Formula	System	Functional	Remark	Core-level C 1s binding-energy shift (relative to C bonded to H, 2 C and Ir in gaseous Ir(MeCp)(chd), a mean over 3 such atoms, after adding the adsorbate-free surface's work function) [eV]	Initial-state part of the C 1s shift (relative to C bonded to H, 2 C and Ir in gaseous Ir(MeCp)(chd), a mean over 3 such atoms, after adding the adsorbate-free surface's work function) [eV]	Final-state (screening) part of the C 1s shift (relative to C bonded to H, 2 C and Ir in gaseous Ir(MeCp)(chd), a mean over 3 such atoms, after adding the adsorbate-free surface's work function) [eV]
bare Cu(111)	C atom (bonded to H and 2 C, and to Cu of the surface; one of 3 alike) of intact adsorbed (1,3-cyclohexadiene)(methylcyclopentadienyl)iridium, coverage 0.67 per nm²	r2SCAN ΔSCF on r2SCAN+rVV10 geometries	not checked against measurements; partly dissociated, with a bond stretched by over 18%	-1.30	1.16	-2.46